compound, symmetry, system, theory, remark, enthalpy of formation [eV per atom]
NaSbTe2, C2/c, -, DFT (PBEsol), -, -0.4
WSnSe4, No. 8, -, r2SCAN+rVV10, -, -0.2
KIrF6, R-3m, -, SevenNet-0 (machine-learned potential), -, -1.9
B4N2PBi, No. 8, -, PET-OMat-S (machine-learned potential), -, 0.1
ordered Ga0.5Al0.5Sb, No. 115, "P-4m2 chemical order, 22% hetero-pairs", PET-OMAD-S+D3(BJ) (machine-learned potential), -, 0.0
ordered Ta1.5Nb0.5Ru, No. 12, -, OFR2, doubtful: it includes the strain energy of another functional's geometry, -0.3
Ag2S3, Fdd2, -, PBEsol+D3, doubtful: it includes the strain energy of another functional's geometry, 0.0
Sr3SiN3, No. 148, -, SCAN, doubtful: it includes the strain energy of another functional's geometry, -1.1
Al3PBi2, P4/mmm, -, PET-MAD-S 1.6 (machine-learned potential), -, 0.3
Pd4Zn3Al, No. 139, -, HSE06 hybrid DFT, -, -0.8
Sc2CdGeO5, No. 156, -, revTPSS, doubtful: it includes the strain energy of another functional's geometry, -2.2
SO2, P21, -, r2SCAN+D3(BJ), -, -1.1